Tl2Fe(SO4)2·6H2O [P21/c] / r2SCAN+U / bulk over shear modulus: 3.15 / longitudinal sound speed: 3.24 km/s / transverse sound speed: 1.53 km/s / mean sound speed: 1.72 km/s / Debye temperature: 230 K / minimum lattice thermal conductivity: 0.71 W/(m K)
Ca₃NiAg [P2₁/m, monoclinic] / r2SCAN (remark: metallic, and in good metals electrons carry most of the heat) / bulk over shear modulus: 2.49 / longitudinal sound speed: 3.84 km/s / transverse sound speed: 1.96 km/s / mean sound speed: 2.20 km/s / Debye temperature: 218 K / minimum lattice thermal conductivity: 0.48 W/(m K)